DFT results

formula	symmetry	method	remark	magnetic moment per atom [μB per atom]
RhMg₂Cs₂Sb₃O₁₂	P1̄	DFT-r2SCAN	-	0.00
Al2SnO4	Ama2	DFT-r2SCAN	-	0.00
Mn2NiPd5	Cmmm	DFT-r2SCAN	-	1.31
SiS₂	C2	DFT-r2SCAN	-	0.00
CaIn2S4	I-4	r2SCAN+rVV10	-	0.00
Al₆Rb₇Si₆	I4/mmm	r2SCAN+rVV10	-	0.00
Mo₂Ti₃Si₃C	P6₃/mcm	DFT-r2SCAN	-	0.00
orthorhombic CrLaO₃	-	r2SCAN+U	-	0.00
Fe₂Mn₂BSbAs	P4/m	DFT-r2SCAN	-	1.50
AuRhMg₂Sb₂	I4̄2d	r2SCAN+rVV10	-	0.00
RbCsSiTe₃	P1̄	r2SCAN+rVV10	-	0.00
SrB₅C₂N₃	Cmcm	DFT-r2SCAN	-	0.00
scheelite-type MoCaO₄	-	DFT-r2SCAN	-	0.00
Sc₃AsTe	Pnma	DFT-PBEsol	-	0.00
Ga₃Si₄S₃	P3m1	r2SCAN+rVV10	-	0.00
Ti₂LaRb₂O₆F	I4/mmm	DFT-HSE06	-	0.00
KTP-type KSnO₅As	-	DFT-r2SCAN	-	0.00
AgPd7O12	P2/m	r2SCAN+U	-	0.00
Bi₄LaLiO₁₂	P2₁/m	r2SCAN+rVV10	-	0.00
InAsSe3	Cmc21	rev-vdW-DF2	-	0.00
Hf4TlC2Bi3	Amm2	DFT-r2SCAN	-	0.00
Mo₂RbO₄F₅	Pnma	HSE06+D3	-	0.00
Pd5Be4P	P4/mmm	DFT-r2SCAN	-	0.00
Lu15Co16Ni17	F-43m	DFT-r2SCAN	-	0.46
Ta₃BiY₁₂O₂₈	P2	r2SCANh	-	0.00
NaAlSe2	I-42d	DFT-r2SCAN	-	0.00
Bi2O3	Pnma	r2SCAN+rVV10	-	0.00
K₂H₂C(CO₃)	P1̄	r2SCAN+rVV10	-	0.00
BiPdTi₂	I4/mmm	DFT-r2SCAN	the magnetic order is undecided	0.54
Bi₂Ca₉Te₆	P2₁/c	r2SCAN+rVV10	-	0.00
Fe₂Ni₁₃O₁₆	C2/m	DFT-HSE06	-	0.26
Al₂Te₃	C2/m	r2SCAN+D4	-	0.00